r²SCAN+rVV10 predicts that Li3CePa2Te6 (#12) has a formation energy of -1.17 eV/atom.

DFT (r2SCAN) predicts that Co6Zn2CN (P4/mmm) has a highest NQR line (N) of 0.038 MHz.